First-principles data

MnSnO3 (R3c) | WC (remark: doubtful: it includes the strain energy of another functional's geometry) | enthalpy of formation -1.53 eV atom⁻¹
ZrC (R-3m) | SCAN (remark: doubtful: it includes the strain energy of another functional's geometry) | enthalpy of formation 0.08 eV atom⁻¹; vs expt.: ZrC (Fm-3m): formation enthalpy = -45 kcal/mol (298 K)
RhCd2 (P4/mmm) | r²SCAN (remark: doubtful: it includes the strain energy of another functional's geometry) | enthalpy of formation -0.20 eV atom⁻¹
NbN (P63mc) | PBEsol | enthalpy of formation -0.88 eV atom⁻¹; vs expt.: NbN (phase not stated): formation enthalpy = -59 kcal/mol (298 K)
Ga3PAs2 (Imm2) | PBE | enthalpy of formation -0.37 eV atom⁻¹
Ag3Al (Fm-3m) | PBE | enthalpy of formation -0.04 eV atom⁻¹
FeCoMnNi (Pmmm) | MACE-MPA-0 (machine-learned potential) | enthalpy of formation -0.03 eV atom⁻¹
VNbC2 (Imma) | PBEsol | enthalpy of formation -0.52 eV atom⁻¹
Zn2HfSiO6 (P21/c) | r²SCAN | enthalpy of formation -2.61 eV atom⁻¹
Pt2Ni2SiGe3 (Pm) | PBEsol | enthalpy of formation -0.50 eV atom⁻¹
WSi2C3 (P3m1) | PBEsol (remark: doubtful: it includes the strain energy of another functional's geometry) | enthalpy of formation 0.05 eV atom⁻¹
In6PAs4Sb (P3m1) | PBE | enthalpy of formation -0.20 eV atom⁻¹
NiCl2, 2D sheet | rVV10 | enthalpy of formation -0.78 eV atom⁻¹
La2RuFeSi2 (P-4m2) | PET-OMat-S (machine-learned potential) | enthalpy of formation -0.66 eV atom⁻¹
LaMnAl2 (P4/mmm) | PBEsol | enthalpy of formation -0.18 eV atom⁻¹
MnFePtPd (Pmmm) | MACE-MPA-0 (machine-learned potential) (remark: not the ground state) | enthalpy of formation -0.21 eV atom⁻¹
NaOH (Pbcm) | PBE | enthalpy of formation -1.31 eV atom⁻¹; vs expt.: NaOH (Cmcm): formation enthalpy = -427 kJ/mol (298 K)
Co2PtNi2 (R-3m) | PBEsol | enthalpy of formation 0.06 eV atom⁻¹
CuCdAlO3 (P3m1) | MACE-MPA-0 (machine-learned potential) | enthalpy of formation -1.53 eV atom⁻¹
ThPdSn (F-43m) | SevenNet-l3i5 (machine-learned potential) | enthalpy of formation -0.87 eV atom⁻¹
CuCr2S4 (Fd-3m), started as I41/amd | LDA (remark: doubtful: it includes the strain energy of another functional's geometry) | enthalpy of formation -0.64 eV atom⁻¹
LaH2F (P6/mmm) | SevenNet-0 (machine-learned potential) | enthalpy of formation -1.69 eV atom⁻¹
Na2YTe2F (Cmmm) | PBEsol | enthalpy of formation -1.65 eV atom⁻¹
Zn2Sc2S5 (P-3m1) | PBE+D3(BJ) | enthalpy of formation -1.37 eV atom⁻¹